Calculations on the etch step *AlCl + HCl(g) → *AlCl-Cl + H (on 1 O) (HCl splitting its H-Cl bond) on chlorinated (0001) surface of α-Al2O3 bearing 5.1 terminal chlorine atoms and 5.1 bridging OH groups per square nanometer (periodic slab with a lateral area of 1.37 nm²) with r2SCAN+rVV10 yield a calculated energy gap Eg of the thin slab with its surface states prior to the reaction of 5.96 eV, a calculated Eg of the thin slab at the TS, surface states included of 5.64 eV and a calculated E_gap (thin slab, incl. surface states, products adsorbed) of 5.51 eV.
Calculations on the etch step (*N)2(*NH)SiH + HF(g) + NH3(g) → (*N)2(*NH)SiF + H2(g) + NH3(g) (HF replacing H, with NH3 as the proton's relay) on β-Si3N4(0001) surface with 6.0 Si-H and 6.0 NH groups per nm² (periodic slab with a lateral area of 1.50 nm²) with HSE06-D3(BJ)//r2SCAN+rVV10 yield a calculated energy gap Eg of the thin slab with its surface states prior to the reaction of 4.93 eV, a vacuum-aligned HOMO level of the starting slab of -5.74 eV, a position of the slab's lowest empty level prior to reaction, with the vacuum level set to zero of -0.82 eV, a calculated gap between the highest occupied and lowest unoccupied levels of the thin slab, surface states included, after the step and loss of any gaseous product of 4.95 eV, a highest occupied eigenvalue of the reacted slab, referenced to the vacuum level, with no gas-phase products present of -5.87 eV and a lowest unoccupied orbital energy ε_LUMO of the slab relative to E_vac (post-step, any volatile product removed) of -0.91 eV.